At the r2SCAN+D3(BJ) level, calcite LuBO₃ (R3̄c) (-1% biaxial strain parallel to (0001)) shows an electron effective mass of 0.49 m_e.